Computed values

Task: estimate the PBEsol on HSE06 geometries result for N on O's site next to Sn on Hf's site in monoclinic HfO2 (space group P21/c) (charge +2, spin 1/2, on the O site with 3 Hf at a mean 2.08 Å, about C1 symmetry, nucleus: Sn with 6 O at 2.01 to 2.21 Å, part of the defect, 3.15 Å from the atom with the most spin).
Answer: local spin population from Voronoi analysis 0.000 electrons